In-Ga-Zn oxide (amorphous, 10:1:1 metal atomic ratio), In atom (bonded to 6 O; 3.85 Å from the defect) at an O vacancy (charge +2; the missing O was bonded to 4 In; nearest metals In at 2.3 Å, In at 2.5 Å, In at 2.5 Å, In at 3.1 Å and In at 3.6 Å) | LAK on r2SCAN geometries (remark: such values missed their lab check, which had only other elements; a learned potential made the glass) | quadrupole coupling C_Q of ¹¹⁵In 93 MHz
In-Ga-Zn oxide (amorphous, 4:2:3 metal atomic ratio), In atom (bonded to 5 O; 2.78 Å from the defect) at an O vacancy with one H 2.7 Å away (charge -1; as H on metal; the missing O was bonded to 1 In, 1 Ga and 1 Zn; the metals nearest to the vacant site are Zn at 1.8 Å, In at 1.8 Å, In at 2.8 Å, In at 2.9 Å and Ga at 3.1 Å) | LAK on r2SCAN geometries (remark: such values missed their lab check, which had only other elements; a learned potential made the glass; metals trap two of the electrons, and in HSE06 such forms are almost never as stable as charge +1) | quadrupole coupling C_Q of ¹¹⁵In 347 MHz
amorphous In-Zn oxide (In:Zn = 2:1), In atom (bonded to 5 O; 3.92 Å from the defect) at an O vacancy holding one H (charge +1; as H on metal; the missing O was bonded to 2 In and 2 Zn; nearest metals Zn at 2.2 Å, Zn at 2.3 Å, In at 2.3 Å, In at 2.6 Å and In at 3.0 Å) | r²SCAN (remark: such values missed their lab check, which had only other elements; a learned potential made the glass) | quadrupole coupling C_Q of ¹¹⁵In -263 MHz | field-gradient asymmetry η 0.89
amorphous InGaZnO4 of low density (4.75 g/cm³), In atom (bonded to 5 O; 2.80 Å from the defect) at an O vacancy (charge +2; the missing O was bonded to 3 In and 1 Ga; nearest metals In at 2.0 Å, In at 2.2 Å, Ga at 2.4 Å, In at 2.8 Å and Zn at 3.6 Å) | HSE06 on r2SCAN geometries (remark: such values missed their lab check, which had only other elements; a learned potential made the glass; includes a lasting rearrangement of the glass) | quadrupole coupling C_Q of ¹¹⁵In 167 MHz
non-crystalline In-Zn oxide of metal composition In:Zn = 5:1, In atom (bonded to 6 O; 3.55 Å from the defect) at an O vacancy (charge +2; the missing O was bonded to 3 In; nearest metals In at 2.3 Å, In at 2.5 Å, In at 3.0 Å, In at 3.6 Å and In at 3.7 Å) | HSE06 on r2SCAN geometries (remark: such values missed their lab check, which had only other elements; a learned potential made the glass; includes a lasting rearrangement of the glass; the sign means little, as η is near 1) | quadrupole coupling C_Q of ¹¹⁵In -176 MHz
non-crystalline In-Ga oxide of metal composition In:Ga = 3:1, In atom (bonded to 6 O; to 5 O without the defect; 3.92 Å from the defect) at an O vacancy holding two H (charge +2; as one H on metal and a hydroxyl; the missing O was bonded to 4 In; nearest metals In at 2.2 Å, In at 2.2 Å, In at 2.2 Å, In at 2.7 Å and In at 3.8 Å) | HSE06 on r2SCAN geometries (remark: such values missed their lab check, which had only other elements; a learned potential made the glass; the sign means little, as η is near 1) | quadrupole coupling C_Q of ¹¹⁵In 315 MHz
non-crystalline In-Ga oxide of metal composition In:Ga = 2:1, In atom (bonded to 6 O; 3.72 Å from the defect) at an O vacancy holding one H (charge +1; as H on metal; the missing O was bonded to 2 In and 1 Ga; nearest metals Ga at 1.9 Å, In at 2.1 Å, In at 2.7 Å, In at 3.3 Å and In at 3.5 Å) | LAK on r2SCAN geometries (remark: such values missed their lab check, which had only other elements; a learned potential made the glass) | quadrupole coupling C_Q of ¹¹⁵In 407 MHz
non-crystalline In-Ga oxide of metal composition In:Ga = 1:1, In atom (bonded to 5 O; 3.73 Å from the defect) at an O vacancy with one H 2.1 Å away (charge -1; as H on metal; the missing O was bonded to 2 In and 1 Ga; the metals nearest to the vacant site are Ga at 1.6 Å, In at 2.0 Å, In at 2.2 Å, In at 3.7 Å and Ga at 3.7 Å) | r²SCAN (remark: such values missed their lab check, which had only other elements; a learned potential made the glass; it may ionize in a larger cell; metals trap two of the electrons, and in HSE06 such forms are almost never as stable as charge +1) | quadrupole coupling C_Q of ¹¹⁵In 233 MHz | field-gradient asymmetry η 0.85
non-crystalline In-Zn oxide of metal composition In:Zn = 1:3, In atom (neighbours O at 2.07, 2.09, 2.09, 2.13 and 2.27 Å; nearest metal Zn at 3.03 Å; 2.8 Å from the defect) at interstitial H (charge +1; as a hydroxyl; nearest metals Zn at 2.4 Å, Zn at 2.5 Å, Zn at 2.7 Å, In at 2.8 Å and Zn at 3.0 Å) | r²SCAN (remark: such values missed their lab check, which had only other elements; a learned potential made the glass) | quadrupole coupling C_Q of ¹¹⁵In 293 MHz | field-gradient asymmetry η 0.36
In-Ga-Zn oxide (amorphous, 1:4:1 metal atomic ratio), In atom (bonded to 6 O; 3.59 Å from the defect) at interstitial H (charge -1; as a hydroxyl; nearest metals Ga at 2.5 Å, In at 2.7 Å, In at 2.8 Å, In at 3.2 Å and Ga at 3.2 Å) | LAK on r2SCAN geometries (remark: such values missed their lab check, which had only other elements; a learned potential made the glass; metals trap two of the electrons, and in HSE06 such forms are almost never as stable as charge +1) | quadrupole coupling C_Q of ¹¹⁵In -181 MHz
amorphous In-Ga-Zn oxide (In:Ga:Zn = 3:2:1), In atom (bonded to 5 O at 2.06 to 2.46 Å), defect-free, quenched sample 8 | r2SCAN with semicore states (remark: such values missed their lab check, which had only other elements; a learned potential made the glass) | quadrupole coupling C_Q of ¹¹⁵In -324 MHz
amorphous In2O3, In atom (bonded to 6 O; 3.68 Å from the defect) at an O vacancy (charge +2; the missing O was bonded to 3 In; nearest metals In at 2.2 Å, In at 2.4 Å, In at 2.6 Å, In at 3.0 Å and In at 3.4 Å) | LAK on r2SCAN geometries (remark: such values missed their lab check, which had only other elements; a learned potential made the glass) | quadrupole coupling C_Q of ¹¹⁵In -373 MHz
non-crystalline In-Ga oxide of metal composition In:Ga = 1:2, In atom (bonded to 6 O; 2.78 Å from the defect) at interstitial H (charge +1; as a hydroxyl; nearest metals Ga at 2.3 Å, Ga at 2.4 Å, In at 2.8 Å, Ga at 3.0 Å and Ga at 3.0 Å) | HSE06 on r2SCAN geometries (remark: such values missed their lab check, which had only other elements; a learned potential made the glass) | quadrupole coupling C_Q of ¹¹⁵In 236 MHz
non-crystalline In-Zn oxide of metal composition In:Zn = 1:2, In atom (bonded to 5 O and 1 H; to 6 O without the defect; 1.96 Å from the defect) at an O vacancy holding one H (charge -1; as H on metal; the missing O was bonded to 2 In and 2 Zn; nearest metals Zn at 1.9 Å, In at 2.1 Å, In at 2.3 Å, Zn at 2.7 Å and Zn at 3.2 Å) | LAK on r2SCAN geometries (remark: such values missed their lab check, which had only other elements; a learned potential made the glass; it may ionize in a larger cell; metals trap two of the electrons, and in HSE06 such forms are almost never as stable as charge +1) | quadrupole coupling C_Q of ¹¹⁵In -108 MHz
In-Ga-Zn oxide (amorphous, 4:1:1 metal atomic ratio), In atom (neighbours O at 2.07, 2.11, 2.18 and 2.21 Å; H at 1.98 Å; nearest metal In at 3.26 Å; 1.98 Å from the defect) at an O vacancy holding one H (charge -1; as H on metal; the missing O was bonded to 4 In; nearest metals In at 1.8 Å, In at 2.1 Å, In at 2.5 Å, In at 2.5 Å and Ga at 3.4 Å) | LAK on r2SCAN geometries (remark: such values missed their lab check, which had only other elements; a learned potential made the glass; it may ionize in a larger cell; metals trap two of the electrons, and in HSE06 such forms are almost never as stable as charge +1) | quadrupole coupling C_Q of ¹¹⁵In -264 MHz | field-gradient asymmetry η 0.75
In-Ga-Zn oxide (amorphous, 3:1:1 metal atomic ratio), In atom (bonded to 5 O at 2.12 to 2.22 Å), defect-free quenched configuration #5 | LAK on r2SCAN geometries (remark: such values missed their lab check, which had only other elements; a learned potential made the glass) | quadrupole coupling C_Q of ¹¹⁵In -194 MHz